Calculated properties

[PET-OMat-S (machine-learned potential)] Y2CoRu3P4 (C222, #21), +2% biaxial strain in (001), no Poisson relaxation: lowest optical phonon at the zone centre (negative if imaginary) = 86.20 cm⁻¹
[WC] Mg3SSe2 (P3m1, #156): hole mass (harmonic mean over directions) = 0.823 m_e
[r2SCAN+D4] In3GaPSb3 (R3m), at 2 GPa: density of states within about 0.2 eV of the Fermi level = 0.028 states/eV per atom
[HSE06] Sr4NiPtCu2P4 (Imm2, #44), +1% equibiaxial strain in (001): calculated band gap = 0.00 eV